Relaxed structures from a DFT study of an extra O atom in amorphous W64B20N16

They can include metastable forms, forms that only their symmetry keeps from distorting, and reference structures, such as a clean host or a free molecule. Many lattices were held, and may come from another functional. Learned potentials proposed many of the starting structures, and made any amorphous part.

A cell of the glass with one added O atom (22 B, 18 N, 1 O and 70 W atoms), relaxed in r2SCAN:
111
Lattice="11.2352 -0.11 0.1272 -0.1084 11.122 -0.0003 0.1273 0.0018 10.972" pbc="T T T"
W 0.472 0.361 0.069
N 8.266 5.041 0.12
N 0.474 9.398 0.123
W 8.196 2.921 0.273
W 0.313 7.373 0.704
W 3.166 0.709 1.141
B 10.064 1.743 1.081
N 2.583 4.166 1.093
W 10.148 4.839 1.12
W 4.148 5.567 1.121
W 9.749 9.537 1.186
W 6.125 7.571 1.346
W 1.023 2.736 1.388
W 8.062 0.429 1.625
B 7.556 9.285 1.639
W 5.329 10.28 1.638
W 5.912 2.241 1.657
W 7.133 5 1.8
W 3.07 7.872 2.01
N 5.403 4.169 2.232
W 1.117 9.868 2.178
W 1.567 5.438 2.443
W 8.748 7.455 2.628
N 4.834 6.81 2.741
N 6.369 0.575 2.789
B 10.763 6.256 2.824
W 3.667 3.369 2.882
B 0.854 7.569 2.896
W 10.649 0.423 3.038
W 8.531 2.688 3.037
B 3.218 10.374 2.981
B 6.865 8.802 3.123
B 8.47 9.803 3.148
N 1.689 3.337 3.37
W 1.956 1.245 3.805
W 4.708 0.885 3.866
W 10.922 3.327 3.916
W 8.955 5.145 3.864
W 4.72 8.839 3.87
W 6.52 6.685 4.04
W 10.413 8.825 4.071
W 6.072 3.994 4.187
W 3.903 5.908 4.263
W 7.716 0.448 4.455
N 1.97 5.623 4.547
W 1.94 8.594 4.536
B 9.761 1.494 4.647
N 7.328 2.481 4.707
W 0.134 6.237 4.897
B 3.271 10.504 4.86
B 4.239 2.882 4.979
W 7.527 9.072 5.233
N 7.493 5.212 5.267
W 2.145 3.784 5.351
W 1.113 10.751 5.719
B 3.66 8.77 5.797
W 8.585 6.793 6.017
N 9.427 8.79 5.956
W 0.13 2.151 6.081
W 5.2 10.358 6.128
W 9.748 10.817 6.055
W 5.983 1.981 6.215
W 8.693 2.539 6.207
W 2.481 6.712 6.396
W 3.342 1.379 6.475
W 5.289 7.491 6.497
W 4.292 4.551 6.673
N 10.308 6.264 6.822
W 11.111 8.133 6.844
W 6.918 4.899 7.248
N 6.637 9.138 7.225
N 8.839 3.989 7.474
N 2.053 11.046 7.54
W 7.497 0.086 7.632
W 2.811 9.123 7.743
B 9.464 1.195 7.845
W 0.277 5.111 7.78
B 5.139 0.596 7.907
N 0.252 3.012 7.952
B 2.493 5.279 8.181
B 9.56 10.654 8.197
W 2.285 3.119 8.319
O 0.795 9 8.337
W 0.467 0.911 8.354
W 7.196 7.335 8.368
N 5.21 4.881 8.499
W 5.057 2.804 8.568
W 7.753 2.647 8.73
W 5.167 9.536 8.754
W 4.189 6.66 8.94
W 1.519 7.171 9.001
N 8.731 8.288 9.141
W 3.28 0.543 9.213
W 9.083 4.985 9.164
W 10.365 9.218 9.603
B 10.909 5.936 10.036
W 9.29 0.632 10.085
W 10.969 2.961 10.081
W 6.369 5.225 10.103
B 5.96 7.689 10.148
W 6.224 0.703 10.197
B 1.866 2.006 10.309
W 1.742 4.894 10.408
B 6.166 2.947 10.505
W 7.512 9.52 10.46
W 2.718 9.212 10.74
B 4.422 10.533 10.679
W 3.881 2.927 10.864
B 2.811 6.914 10.851
W 8.755 7.083 10.856
B 4.414 7.62 11.014

A cell of the glass after its guest was taken out (22 B, 18 N and 70 W atoms), relaxed in r2SCAN:
110
Lattice="11.2352 -0.11 0.1272 -0.1084 11.122 -0.0003 0.1273 0.0018 10.972" pbc="T T T"
W 0.467 0.383 0.077
N 8.306 5.03 0.142
W 8.165 2.914 0.267
N 0.424 9.396 0.275
W 0.297 7.315 0.659
W 4.182 5.659 0.985
W 3.197 0.683 1.144
B 10.082 1.863 1.113
N 2.658 4.208 1.088
W 10.164 4.665 1.177
W 9.758 9.548 1.231
W 6.15 7.595 1.328
W 1.078 2.717 1.385
W 8.098 0.44 1.64
B 7.584 9.282 1.644
W 5.408 10.279 1.626
W 5.905 2.248 1.662
W 7.139 5.021 1.803
W 3.028 7.914 1.979
N 5.394 4.208 2.199
W 1.134 9.914 2.236
W 1.611 5.469 2.425
N 4.793 6.854 2.682
W 8.822 7.466 2.699
N 6.402 0.588 2.793
B 10.763 6.12 2.802
W 3.668 3.412 2.856
B 0.76 7.577 2.876
W 8.51 2.694 3.047
B 3.237 10.354 2.984
W 10.692 0.486 3.058
B 6.901 8.789 3.132
B 8.467 9.801 3.161
N 1.679 3.378 3.341
W 4.745 8.836 3.849
W 4.722 0.838 3.865
W 2.03 1.294 3.85
W 10.898 3.407 3.867
W 8.9 5.142 3.89
W 6.507 6.693 4.021
W 6.029 3.993 4.179
W 3.887 5.946 4.241
W 10.425 8.931 4.16
W 7.738 0.445 4.455
N 1.95 5.635 4.547
W 1.928 8.562 4.525
B 9.762 1.525 4.653
N 7.297 2.482 4.711
W 0.126 6.305 4.866
B 3.279 10.445 4.876
B 4.203 2.827 4.972
W 2.135 3.789 5.33
N 7.447 5.233 5.28
W 7.55 9.064 5.258
W 1.088 10.752 5.67
B 3.686 8.672 5.759
N 9.454 8.799 6.038
W 0.124 2.164 6.063
W 8.599 6.783 6.051
W 9.734 10.827 6.105
W 5.974 1.957 6.22
W 8.673 2.525 6.208
W 5.202 10.325 6.153
W 2.49 6.697 6.383
W 3.349 1.335 6.507
W 5.327 7.475 6.501
W 4.293 4.529 6.656
N 10.331 6.286 6.832
W 11.214 8.144 6.904
W 6.893 4.889 7.248
N 6.619 9.09 7.25
N 8.824 3.962 7.474
N 2.009 11.043 7.523
W 2.74 9.173 7.644
W 7.48 0.025 7.675
W 0.284 5.113 7.741
B 5.124 0.558 7.932
B 9.433 1.16 7.864
N 0.239 3.01 7.94
B 2.48 5.294 8.178
W 0.456 0.904 8.323
W 2.282 3.123 8.296
B 9.567 10.613 8.265
W 7.264 7.328 8.427
N 5.187 4.881 8.489
W 5.046 2.789 8.566
W 7.726 2.623 8.734
W 5.144 9.456 8.81
W 1.379 7.21 8.944
W 4.133 6.684 8.958
W 9.008 5.003 9.132
W 3.244 0.522 9.232
N 8.861 8.242 9.196
W 10.57 9.167 9.6
B 10.925 5.72 10.037
W 9.308 0.672 10.096
W 11.01 3.005 10.075
W 6.327 5.241 10.092
W 6.155 0.636 10.204
B 5.965 7.66 10.152
B 1.852 2.024 10.273
W 1.798 4.94 10.388
W 7.641 9.52 10.442
B 6.148 2.91 10.498
W 2.463 9.223 10.483
B 4.329 10.436 10.724
B 2.778 7.008 10.827
W 3.863 2.903 10.868
W 8.889 7.054 10.89
B 4.377 7.95 10.94

A cell of the glass with one added O atom (22 B, 18 N, 1 O and 70 W atoms), relaxed in r2SCAN:
111
Lattice="11.2352 -0.11 0.1272 -0.1084 11.122 -0.0003 0.1273 0.0018 10.972" pbc="T T T"
W 0.516 0.375 0.048
N 8.255 5.059 0.159
W 8.22 2.931 0.299
N 0.423 9.402 0.277
W 0.341 7.352 0.699
W 3.154 0.756 1.127
N 2.592 4.223 1.115
W 10.172 4.858 1.108
W 4.134 5.657 1.066
B 10.067 1.716 1.167
W 9.746 9.593 1.232
W 6.086 7.635 1.314
W 0.974 2.757 1.455
W 8.069 0.455 1.65
B 7.55 9.318 1.601
W 5.383 10.331 1.611
W 5.918 2.299 1.664
W 7.123 5.054 1.81
W 3.032 7.943 1.972
N 5.386 4.233 2.22
W 1.113 9.908 2.228
W 1.561 5.451 2.48
W 8.717 7.503 2.611
N 4.772 6.88 2.699
N 6.371 0.627 2.792
B 10.739 6.303 2.849
W 3.669 3.445 2.904
B 0.827 7.599 2.912
B 3.222 10.385 2.95
W 10.634 0.445 3.096
W 8.536 2.731 3.085
B 6.867 8.848 3.108
B 8.459 9.827 3.161
N 1.659 3.377 3.385
W 1.987 1.303 3.802
W 4.727 8.881 3.838
W 4.698 0.887 3.857
W 8.903 5.205 3.863
W 6.487 6.735 4.022
W 10.876 3.425 4.051
W 10.39 8.838 4.12
W 6.071 4.044 4.183
W 3.897 5.95 4.269
W 7.704 0.481 4.451
W 1.939 8.606 4.541
N 1.977 5.668 4.608
B 9.77 1.526 4.711
N 7.323 2.514 4.735
B 3.277 10.492 4.846
W 0.126 6.355 4.901
B 4.304 2.899 4.963
W 7.52 9.09 5.243
N 7.45 5.25 5.271
W 2.198 3.761 5.364
W 1.079 10.773 5.617
N 0.22 4.304 5.758
B 3.696 8.758 5.757
W 8.518 6.857 5.987
N 9.451 8.783 6.035
W 5.196 10.388 6.142
W 9.682 10.8 6.08
W 5.96 2.023 6.224
W 0.083 2.13 6.247
W 8.651 2.497 6.277
W 2.505 6.771 6.426
W 3.345 1.456 6.483
W 5.298 7.511 6.495
W 4.307 4.558 6.669
O 10.33 6.456 6.834
W 0.08 8.425 6.805
N 6.611 9.133 7.228
W 6.914 4.911 7.262
N 2.188 0.006 7.43
N 8.873 4.004 7.493
W 2.734 9.236 7.63
W 7.451 0.07 7.663
W 0.186 4.986 7.758
B 5.097 0.624 7.931
B 9.54 1.138 7.88
N 0.338 2.975 8.052
W 0.293 0.119 8.242
B 2.428 5.298 8.155
B 9.294 10.525 8.311
W 2.308 3.158 8.408
W 7.249 7.349 8.384
N 5.215 4.931 8.52
W 5.067 2.846 8.59
W 7.733 2.634 8.748
W 5.131 9.52 8.808
W 4.153 6.719 8.924
W 1.371 7.19 8.92
N 8.831 8.26 9.138
W 3.187 0.575 9.203
W 9.125 4.894 9.247
W 10.602 9.06 9.599
W 9.288 0.695 10.118
W 10.996 2.849 10.098
W 6.371 5.359 10.113
B 10.922 5.886 10.063
B 5.934 7.718 10.132
W 6.084 0.693 10.207
B 1.914 2.049 10.406
W 1.741 4.933 10.417
W 2.455 9.228 10.448
W 7.637 9.591 10.38
B 6.19 2.97 10.513
B 4.271 10.494 10.71
B 2.761 6.994 10.807
W 3.905 2.978 10.909
W 8.768 7.087 10.859
B 4.339 7.895 10.94

A cell of the glass with one added O atom (22 B, 18 N, 1 O and 70 W atoms), relaxed in r2SCAN:
111
Lattice="11.5035 0.0284 0.0141 0.0335 10.9705 -0.273 0.0143 -0.2763 10.9662" pbc="T T T"
W 2.335 0.876 0.095
W 7.257 0.207 0.162
B 0.726 6.934 0.298
W 0.145 9.281 0.481
W 4.418 7.872 0.615
W 9.939 0.808 0.651
W 4.414 4.692 0.828
W 9.929 6.842 0.761
W 7.197 2.964 1.031
B 2.153 7.607 0.965
W 6.991 8.388 1.12
W 0.634 2.526 1.242
W 7.187 5.662 1.176
N 5.928 1.398 1.35
W 9.694 3.855 1.279
B 2.899 3.012 1.358
W 2.531 9.782 1.531
W 5.139 10.57 1.602
W 1.54 5.357 1.734
N 7.318 10.294 1.825
W 9.352 9.646 2.052
B 9.063 5.657 2.306
N 11.502 3.97 2.468
B 5.889 4.2 2.511
N 9.612 0.673 2.655
W 0.32 7.95 2.723
B 5.13 8.56 2.74
W 0.194 0.181 2.778
N 3.305 5.645 2.813
W 2.807 1.349 3.039
W 5.436 6.318 3.044
W 3 7.646 3.145
W 5.94 2.129 3.345
W 8.714 7.449 3.41
W 3.733 3.802 3.469
N 4.552 0.641 3.561
W 7.873 4.434 3.595
W 10.776 5.469 3.595
B 1.696 9.632 3.609
W 6.986 9.728 3.748
W 8.737 2.022 3.909
W 0.03 2.69 4.105
W 3.985 9.896 4.256
N 7.108 0.777 4.351
W 1.841 5.671 4.565
B 10.694 7.494 4.681
W 10.78 9.73 4.736
N 11.136 0.816 4.805
N 5.008 5.691 4.896
N 7.365 7.971 4.894
N 4.942 2.894 5.131
O 8.639 10.106 5.141
W 1.653 0.397 5.347
W 1.572 8.304 5.428
B 0.193 4.421 5.489
W 6.918 6.032 5.479
W 2.077 3.048 5.557
W 9.368 4.261 5.773
N 8.717 2.161 5.92
W 4.111 7.214 5.933
W 6.776 3.057 5.969
W 9.022 8.218 6.131
B 5.064 10.719 6.107
W 4.172 4.489 6.301
W 6.095 8.814 6.307
W 7.231 0.505 6.428
N 8.987 6.149 6.532
W 11.127 6.322 6.477
B 0.622 10.01 6.686
W 10.777 1 6.836
W 4.256 1.696 6.863
B 10.301 9.899 7.017
W 3.162 9.857 7.124
W 0.377 3.687 7.628
W 2.222 6.827 7.601
B 6.026 6.879 7.577
B 1.047 8.626 7.64
N 7.222 10.113 7.618
B 2.629 3.209 7.767
W 9.051 2.67 7.915
W 6.81 4.703 7.875
W 1.584 1.225 7.973
B 4.41 5.993 8.056
N 0.706 5.607 8.22
B 9.79 8.79 8.204
W 5.489 10.753 8.41
W 9.055 6.589 8.509
W 4.488 8.185 8.738
W 8.858 0.075 8.826
N 4.793 1.746 8.861
W 4.496 3.855 8.906
N 10.284 3.909 8.913
W 7.298 8.564 8.892
W 11.459 10.241 8.922
N 2.137 10.672 8.935
W 6.817 2.173 9.122
W 11.459 7.35 9.196
W 10.979 2.06 9.775
W 5.963 6.216 9.83
W 2.199 8.815 9.784
W 8.535 4.358 9.997
W 2.184 3.278 10.135
W 2.88 5.969 10.102
W 0.06 4.766 10.221
B 8.684 1.894 10.333
B 6.271 3.996 10.358
W 9.357 8.845 10.397
B 5.716 9.264 10.397
B 8.067 6.826 10.512
B 4.067 9.715 10.646
W 4.62 1.811 10.889

A cell of the glass with one added O atom (22 B, 18 N, 1 O and 70 W atoms), relaxed in r2SCAN:
111
Lattice="11.5035 0.0284 0.0141 0.0335 10.9705 -0.273 0.0143 -0.2763 10.9662" pbc="T T T"
W 2.314 0.944 0.03
W 4.604 2.236 0.03
W 7.245 0.228 0.207
B 0.75 6.992 0.214
W 0.125 9.323 0.445
W 10.009 0.787 0.608
W 4.394 7.943 0.584
W 9.925 6.906 0.737
W 4.393 4.807 0.859
B 2.134 7.659 0.961
W 7.235 2.999 1.087
W 6.998 8.4 1.123
W 0.646 2.556 1.235
W 7.215 5.689 1.205
B 2.858 3.099 1.326
W 9.735 3.937 1.288
N 5.957 1.447 1.394
W 2.538 9.829 1.511
W 5.122 10.615 1.59
W 1.618 5.394 1.668
N 7.339 10.306 1.833
W 9.388 9.668 2.038
B 9.097 5.714 2.319
N 0.065 4.032 2.434
N 9.668 0.678 2.587
B 5.91 4.205 2.569
W 0.325 8.009 2.743
B 5.103 8.596 2.713
W 0.262 0.222 2.76
N 3.408 5.686 2.773
W 2.867 1.381 2.974
W 5.453 6.366 3.022
W 2.995 7.688 3.127
W 6.01 2.104 3.428
W 3.756 3.794 3.424
W 8.73 7.515 3.42
N 4.599 0.641 3.573
W 7.921 4.44 3.608
W 10.819 5.543 3.598
B 1.746 9.679 3.612
W 6.948 9.647 3.711
W 8.858 2.019 3.86
W 0.163 2.765 4.078
W 3.974 9.922 4.226
N 7.226 0.731 4.45
W 1.915 5.722 4.516
N 11.191 0.884 4.728
B 10.698 7.594 4.706
W 10.613 9.823 4.691
N 5.105 5.852 4.924
N 7.224 7.928 4.873
N 5.054 2.734 5.187
W 1.641 0.438 5.383
W 2.203 3.104 5.547
B 0.299 4.484 5.5
W 7.074 5.961 5.48
W 1.564 8.376 5.468
W 9.485 4.214 5.707
N 8.94 2.134 5.904
W 6.954 2.899 5.909
O 4.875 10.735 5.93
W 4.061 7.264 6.046
W 8.189 0.099 6.104
W 8.886 8.198 6.073
W 4.513 4.439 6.234
W 6.141 9.038 6.26
N 9.001 6.095 6.548
W 11.112 6.373 6.492
B 0.442 10 6.616
W 10.757 1.071 6.78
B 10.038 9.981 6.908
W 4.264 1.693 6.988
W 3.307 10.07 7.05
W 2.362 5.537 7.343
B 6.052 6.997 7.545
B 0.88 8.571 7.546
N 7.062 10.419 7.482
W 0.347 3.69 7.639
B 2.515 7.96 7.557
B 2.671 3.281 7.773
W 6.807 4.692 7.843
W 9.013 2.701 7.905
W 1.625 1.295 7.995
B 4.568 6.026 8.011
B 9.69 8.841 8.144
N 0.54 5.638 8.24
W 8.978 6.645 8.509
W 4.495 8.289 8.678
W 7.307 8.655 8.704
W 8.75 0.174 8.845
W 11.353 10.281 8.835
N 2.064 10.679 8.841
W 4.525 3.921 8.941
W 5.546 -0.12 9.041
N 4.805 1.821 8.969
N 10.261 3.863 8.951
W 11.41 7.39 9.147
W 6.837 2.264 9.236
W 2.168 8.865 9.747
W 11.003 2.067 9.765
W 5.998 6.299 9.796
W 8.546 4.448 9.996
W 2.925 6.076 10.047
W 2.17 3.369 10.084
W 0.042 4.8 10.218
W 9.323 8.886 10.35
B 8.708 1.951 10.425
B 6.271 4.083 10.43
B 5.755 9.209 10.419
B 8.057 6.854 10.526
B 4.071 9.733 10.592

A cell of the glass with one added O atom (22 B, 18 N, 1 O and 70 W atoms), relaxed in r2SCAN:
111
Lattice="11.411 -0.1026 -0.0282 -0.1037 10.9608 -0.0162 -0.029 -0.0163 11.1106" pbc="T T T"
W 4.396 6.004 0.055
B 6.466 10.757 0.062
W 1.262 1.161 0.173
W 10.509 2.827 0.461
W 5.116 9.043 0.517
N 2.589 5 0.605
W 7.867 8.969 0.57
W 3.298 3.08 0.817
B 10.398 0.648 0.885
B 1.293 9.737 0.973
W 9.413 5.634 1.221
W 10.977 7.849 1.311
B 0.991 2.998 1.542
N 7.534 4.848 1.503
B 11.305 10.386 1.494
W 6.711 6.742 1.609
W 2.741 8.124 1.593
W 0.699 5.414 1.7
W 5.646 4.112 1.761
W 3.17 0.014 1.919
N 6.688 2.277 1.936
W 5.915 0.312 2.129
W 8.648 1.822 2.101
B 8.85 7.697 2.302
B 2.013 1.906 2.364
B 10.2 3.709 2.453
W 9.307 10.098 2.476
W 3.184 5.492 2.559
B 4.436 9.347 2.676
W 11.303 1.24 3.003
W 6.644 8.982 3.274
W 0.765 9.634 3.287
W 3.908 2.61 3.396
N 5.814 7.01 3.409
W 8.096 4.748 3.473
B 7.672 0.188 3.638
B 2.948 9.525 3.687
W 1.107 3.627 3.786
W 10.788 5.432 3.907
W 6.492 2.31 3.988
W 1.584 7.324 3.989
B 9.316 0.665 4.208
N 3.115 4.328 4.196
W 10.073 8.081 4.231
W 5.232 5.102 4.287
W 4.298 7.825 4.426
W 2.173 0.871 4.466
W 9.543 2.879 4.514
W 4.693 10.891 4.455
O 9.082 6.224 4.833
W 7.209 6.931 4.928
W 8.344 9.736 5.237
N 0.116 6.915 5.342
N 5.981 1.058 5.624
B 11.144 4.015 5.611
W 10.953 10.438 5.558
N 2.626 7.614 5.71
W 2.676 3.515 6.004
W 7.051 4.005 5.965
W 7.933 1.24 6.058
W 2.645 9.704 6.054
W 0.477 2.018 6.228
N 9.639 8.342 6.264
B 4.757 4.505 6.409
W 5.594 9.161 6.508
N 2.04 5.285 6.621
B 2.614 1.227 6.73
B 3.75 7.697 6.689
W 4.913 2.288 6.795
W 10.127 6.254 6.818
N 0.779 9.394 6.793
W 5.599 6.501 6.915
W 9.523 3.478 7.056
N 7.327 10.251 7.137
W 1.386 7.038 7.212
W 8.009 8.171 7.514
N 8.868 1.764 7.833
W 0.588 4.441 7.789
B 5.681 4.377 7.858
W 7.774 5.527 8.017
W 3.912 -0.029 8.079
W 10.671 8.611 8.054
W 3.372 5.12 8.216
W 9.108 10.735 8.162
W 0.948 0.042 8.26
W 7.268 2.847 8.608
B 5.484 1.416 8.834
W 2.401 2.4 8.755
W 4.163 7.909 8.922
W 10.774 1.924 8.985
N 1.569 5.927 8.989
B 5.43 5.712 9.13
W 6.302 9.99 9.071
N 0.735 9.366 9.363
N 2.431 0.534 9.548
W 9.755 4.485 9.584
B 8.536 9.127 9.55
N 4.293 9.719 9.746
W 4.735 3.523 9.775
W 9.448 7.062 9.873
W 6.696 7.402 9.87
W 1.126 7.633 10.168
W 1.129 4.289 10.338
W 8.587 0.478 10.648
B 8.484 2.836 10.56
W 7.149 4.807 10.593
W 10.627 9.804 10.571
W 4.18 0.608 10.665
N 3.024 7.481 10.751
B 11.078 5.929 10.869
W 6.368 2.043 11.051

A cell of the glass with one added O atom (22 B, 18 N, 1 O and 70 W atoms), relaxed in r2SCAN:
111
Lattice="11.411 -0.1026 -0.0282 -0.1037 10.9608 -0.0162 -0.029 -0.0163 11.1106" pbc="T T T"
W 1.243 1.177 0.119
B 6.605 10.62 0.227
W 10.487 2.867 0.467
N 2.556 5.035 0.587
W 3.281 3.106 0.75
W 8.046 8.67 0.656
W 5.179 9.028 0.652
B 10.401 0.686 0.882
B 1.241 9.753 0.919
W 9.354 5.623 1.113
N 7.459 4.87 1.36
W 10.903 7.818 1.398
B 0.999 3.061 1.487
N 4.458 7.091 1.477
B -0.093 10.568 1.515
W 2.707 8.234 1.637
W 5.604 3.995 1.666
W 0.696 5.478 1.693
W 6.461 6.631 1.727
W 3.122 0.048 1.908
N 6.704 2.266 1.881
W 8.668 1.837 2.082
W 5.851 0.374 2.177
B 2.024 2.012 2.352
B 10.18 3.834 2.43
W 9.283 10.153 2.413
W 3.285 5.628 2.496
B 8.888 7.329 2.612
B 4.451 9.466 2.78
W 11.309 1.306 3.014
W 8.066 4.679 3.31
W 6.675 9.048 3.329
W 0.774 9.669 3.255
W 3.906 2.704 3.36
B 7.688 0.234 3.655
N 5.967 7.118 3.671
B 2.933 9.547 3.697
W 1.075 3.7 3.764
W 10.583 5.583 3.911
W 6.49 2.316 3.971
W 1.581 7.331 3.987
N 3.165 4.439 4.125
B 9.337 0.687 4.189
W 5.311 5.211 4.215
W 10.179 8.156 4.258
W 2.205 0.93 4.399
W 4.727 0.003 4.541
W 9.566 2.915 4.505
W 4.303 7.938 4.523
W 7.691 6.803 4.825
W 8.381 9.785 5.23
N 0.083 7.016 5.349
W 10.951 10.654 5.464
N 5.992 1.074 5.624
B 11.117 4.137 5.564
N 2.62 7.664 5.747
W 2.698 3.588 5.942
W 7.104 4.047 5.877
N 9.064 7.896 5.943
W 7.938 1.244 6.031
W 2.467 9.738 6.015
W 0.528 2.13 6.213
B 4.812 4.497 6.308
N 2.017 5.329 6.566
B 2.655 1.276 6.693
W 10.089 6.176 6.744
W 5.475 9.216 6.658
N 0.615 9.367 6.742
W 4.909 2.297 6.777
W 5.632 6.509 6.83
B 3.699 7.54 6.791
W 9.548 3.464 7.033
N 7.269 10.183 7.111
W 1.297 7.075 7.17
W 7.963 8.174 7.581
N 8.932 1.726 7.772
B 5.724 4.332 7.758
W 0.599 4.452 7.754
W 7.785 5.476 7.971
W 10.636 8.629 8.03
W 3.755 10.872 7.999
W 3.405 5.238 8.111
W 9.053 10.694 8.135
W 0.901 0.058 8.214
W 7.29 2.722 8.534
W 2.383 2.425 8.735
B 5.42 1.357 8.821
N 1.527 5.955 8.932
W 10.742 1.92 8.986
B 5.487 5.659 8.985
W 4.268 7.909 8.982
W 6.274 10.041 9.237
N 0.667 9.366 9.322
N 2.379 0.549 9.509
W 4.722 3.457 9.644
W 9.735 4.452 9.553
B 8.468 9.12 9.615
W 9.445 7.047 9.84
W 6.653 7.359 9.838
N 4.248 9.687 9.858
W 0.979 7.621 10.162
W 1.105 4.305 10.317
B 8.48 2.78 10.507
W 7.08 4.714 10.499
W 4.109 0.578 10.635
O 2.902 7.446 10.627
W 10.591 9.796 10.578
W 8.589 0.439 10.671
B 11.049 5.9 10.855
W 6.369 1.928 10.983
W 4.328 5.787 10.967
